Computed values

r²SCAN+rVV10 run on monoclinic (P21/c) HfO2 with Pr on 18.8% of the cation sites and compensating vacancies on 4.69% of the O sites, stress-free, one quasi-random Hf26Pr6O61 cell finished: ECN(Pr) = 6.5, mean Pr bond length = 2.369 Å, ECN(Hf) = 6.3, mean Hf bond length = 2.119 Å, ECN(O) = 3.2, mean O bond length = 2.141 Å